DFT results

At the DFT-PBEsol level, irarsite (IrAsS) (space group #198) shows a static relative permittivity of 19.4.
At the DFT-PBEsol level, Zn₄Al₃GaP₄O₄ (space group #1) (remark: doubtful) shows a static relative permittivity of 13.0.
According to DFT-r2SCAN, K₂MgH₃F (space group #71) has a static relative permittivity of 6.9.
According to DFT-r2SCAN, AgCuAl₂O₄ (space group #187) (under biaxial strain of -1.2% in the (0001) plane) has a static relative permittivity of 9.7.
According to r2SCAN+D3(BJ)-ATM, Li₂BrClF₈ (space group #81) (remark: doubtful: it relaxed to a cell whose proportions differ from the given one's by over 8%) has a static relative permittivity of 5.8.
According to r2SCAN+D3(BJ), CsK₂YNb₂O₈ (space group #164) has a static relative permittivity of 9.8.
According to DFT-PBEsol, BeZn3S2Se2 (space group Cmm2) (+0.5% biaxial strain in the (001) plane) has a static relative permittivity of 9.3.
At the DFT-PBEsol level, Rb₂PbAs₂ (space group #72) (remark: doubtful) shows a static relative permittivity of 16.3.
At the DFT-PBEsol level, Al₂TeSSe (space group #9) shows a static relative permittivity of 8.2.
According to DFT-PBEsol, Sr₂ScO₃Cl (space group #129) (-3% uniaxial deformation along [110]) has a static relative permittivity of 27.9.
At the DFT-r2SCAN level, Sr₂HfSnO₆ (space group #12) shows a static relative permittivity of 21.5.
At the DFT-PBEsol level, Y₃ScO₆ (space group #148) (+1% uniaxial deformation along [11-20]) shows a static relative permittivity of 14.0.